Task: estimate the r²SCAN result for interstitial H complexed with an O monovacancy in monoclinic ZrO2 (O site (3 × Zr, 2.05–2.16 Å), q = +1) (remark: the H fills the vacancy).
Answer: Bader charge of one Zr atom 2.1 Å from the defect center 2.60 e, average net Bader charge of 2 zirconium atoms at a distance of 2.2 Å from the defect centre 2.62 e, Bader charge of one O atom 2.4 Å from the defect center -1.36 e, Bader charge of one O atom 2.5 Å from the defect center -1.30 e, average net Bader charge of 2 oxygen atoms at a distance of 2.7 Å from the defect centre -1.31 e and average net Bader charge of 2 oxygen atoms at a distance of 2.8 Å from the defect centre -1.30 e